First-principles data

* As6O24SrZr4 (space group #148): r2SCAN theoretical derivative of the smallest direct gap with respect to ln V -3.51 eV, bulk modulus B 45.0 GPa
* Hg4N6O19Pb2 (space group #227): r2SCAN theoretical derivative of the smallest direct gap with respect to ln V -9.20 eV, bulk modulus B 40.7 GPa
* Pb2O(SO4) (space group C2/m): r2SCAN theoretical derivative of the smallest direct gap with respect to ln V -0.19 eV, bulk modulus B 43.9 GPa
* AgAl5Te8 (space group P-42m): r²SCAN+rVV10 theoretical derivative of the smallest direct gap with respect to ln V -1.62 eV, bulk modulus B 34.5 GPa
* BiRhTh (space group #216): r²SCAN+rVV10 theoretical derivative of the smallest direct gap with respect to ln V -6.75 eV, bulk modulus B 116 GPa
* Bi2S2Se (space group #71): r²SCAN+rVV10 theoretical derivative of the smallest direct gap with respect to ln V 3.79 eV, bulk modulus B 35.7 GPa
* BiIn2Se4 (space group #126): r²SCAN+rVV10 theoretical derivative of the smallest direct gap with respect to ln V -0.57 eV, bulk modulus B 21.1 GPa
* K4MnMo4O15 (space group #147): r²SCAN+U theoretical derivative of the smallest direct gap with respect to ln V 1.74 eV, logarithmic volume derivative of the magnetic moment 0.03, bulk modulus B 39.9 GPa